crystal; space group; case; method; calculated minimum direct band gap [eV]
Ba2SrSn3O9; P-3m1; -; PBEsol0; 3.038
orthorhombic Li2TeO4 (lithium tellurate); Cmcm, No. 63; -; DFT (PBE); 2.340
tetragonal AlN3Sc2; I4/mmm, No. 139; +2.4% biaxial strain in the (110) plane, other dimensions held; DFT (PBE); 0.516
monoclinic H2KNaTe2; Pm, No. 6; +3.6% uniaxial strain along [010], other dimensions held; WC; 2.061